LaMg2Pt3 [P6/mmm, no. 191] was studied in DFT-r2SCAN, where its cell volume per atom equals 19 Å³ per atom.
Within DFT-HSE06, AlTiTaO6 [P42nm] is found to have a calculated E_gap of 3.7 eV.
Within DFT-r2SCAN, Tl4Hf3O12 [P-1, no. 2] is found to have a shear modulus μ of 48 GPa and an elastic modulus of 129 GPa.
Within DFT-HSE06, Hg8Cd7PdO16 [P2_1/c, no. 14] is found to have a cell volume per atom of 17 Å³ per atom.
Within DFT-r2SCAN, MgTi36InSi16N18 [Pm, no. 6] is found to have a volumetric mass density of 4.76 g/cm3, an energy above the convex hull of competing phases of 79 meV/atom, an atomisation energy per atom of 5.92 eV per atom and a N(EF) of 0.35 per eV per atom.
GaAlSe3 [Cmc21] was studied in r²SCAN+rVV10, where its cell volume per atom equals 23 Å³ per atom.
Ti7WC8 [P6_3/mmc, no. 194] was studied in DFT-r2SCAN, where its volumetric mass density equals 6.30 g/cm3, its energy above the convex hull of competing phases equals 9 meV/atom, its atomisation energy per atom equals 7.25 eV per atom and its N(EF) equals 0.12 per eV per atom.
Within DFT-r2SCAN, a neutral O monovacancy (V_{O}) in KIrO4 [I4_1/a, no. 88] (O-rich) is found to have an E_form of 0.6 eV.
Within DFT-HSE06, AgNiVO4 [P4_122, no. 91] is found to have a calculated E_gap of 2.7 eV.
Within DFT-r2SCAN, the (201) surface of K2Na13 [P42/mnm] is found to have a surface formation energy of 0.2 J/m^2.
The (101) surface of Ca4TeS3 [C2/m] was studied in r²SCAN+rVV10, where its surface formation energy equals 0.5 J/m^2.
Within DFT-r2SCAN, Ge2Si [P-42m, no. 111] is found to have a volumetric mass density of 4.40 g/cm3, an energy above the convex hull of competing phases of 10 meV/atom and an atomisation energy per atom of 4.13 eV per atom.
Within DFT-r2SCAN, NiAs-type niobium(II) sulfide is found to have a shear modulus μ of 104 GPa and an elastic modulus of 263 GPa.
Within r²SCANh, HgPt35S36 [Pmmm, no. 47] is found to have an E_form of -0.6 eV per atom.
Within HSE06+D3, V2O5 (divanadium pentoxide) [Pnma, no. 62] is found to have an E_form of -2.2 eV per atom. Experiment gives V2O5 (Pmmn) a formation enthalpy of -2.31 eV/atom (298 K).
Ta8Nb8InSe6S (001) [P4mm, no. 99] was studied in RPBE (remark: on the In side of (001), next to Nb and Ta), where its RPBE energy of N2 fragments coadsorbed on neighboring sites equals -2.22 eV.
Within the study of a defect (r²SCAN, against HSE06's band edges), a Ne interstitial (Ne_{i}) in magnesium aluminium oxide spinel [Fd-3m, no. 227] is found to have a defect formation energy at mid-gap under the most favorable growth conditions of 3.48 eV and an interstitial E_f at EF = Eg/2 (elemental chemical potential) of 3.48 eV.
LiCu3Rh6O12 [P-31m, no. 162] was studied in DFT-r2SCAN (remark: the magnetic order is undecided), where its largest local moment equals 0.16 Bohr magnetons, its saturation magnetization equals 0.09 T, its absolute value of the spin polarization at EF equals 78 % and its lowest energy among non-FM spin configurations, referenced to FM equals 0.0 meV per magnetic atom.
The (110) surface of Sr16PdSn7O32 [P2/m] was studied in DFT-r2SCAN (remark: may be polar), where its surface formation energy equals 1.3 J/m^2.
Within DFT-r2SCAN, Mn5Co2Rh2Au4Si [Cmmm, no. 65] is found to have a largest local moment of 3.90 Bohr magnetons, a saturation magnetization of 0.00 T, an absolute value of the spin polarization at EF of 0.00 % and a lowest energy among non-FM spin configurations, referenced to FM of -10.1 meV per magnetic atom.
HfCoCuSn [F-43m, no. 216] was studied in DFT-r2SCAN, where its shear modulus μ equals 48.3 GPa and its elastic modulus equals 131 GPa.
Within DFT-r2SCAN, HfFeSb [F-43m] is found to have a cell volume per atom of 19 Å³ per atom.
Within DFT-PBEsol, Hf4VTe4 [I4/m, no. 87] is found to have a shear modulus μ of 35 GPa and an elastic modulus of 93 GPa.
Within r²SCAN+U+rVV10, BC19N4 [Cm] is found to have a cell volume per atom of 9 Å³ per atom.
Ta3VN4 (20-23) [P-6m2, no. 187] was studied in DFT-r2SCAN, where its surface formation energy equals 3.0 J/m^2.
Within DFT-r2SCAN, TiNb2O7 [P-1] is found to have an E_form of -3.0 eV per atom.
A neutral S monovacancy (V_{S}) in SrPb2S3 [Immm, no. 71] was studied in r²SCAN+rVV10 with the RPA's correction, where its V_S formation energy (RPA-corrected) equals 3.42 eV.
Within DFT-r2SCAN, Ti2ZnSb3 [P-4m2, no. 115] is found to have a bulk modulus K of 94 GPa.
Within DFT-r2SCAN, Ca2MgRh2 [Immm] is found to have a cell volume per atom of 21 Å³ per atom.
Within DFT-r2SCAN, MnPd4Cd3 [P2_1/m, no. 11] is found to have a volumetric mass density of 10.33 g/cm3, an energy above the convex hull of competing phases of 23 meV/atom, an atomisation energy per atom of 3.31 eV per atom and a N(EF) of 0.24 per eV per atom.
Sr15Ta8MoO24N8 [P1, no. 1] was studied in DFT-r2SCAN, where its bulk modulus K equals 124 GPa.
Within r²SCAN+rVV10, Hg2Tl7 [P-3m1, no. 164] is found to have a cell volume per atom of 28 Å³ per atom.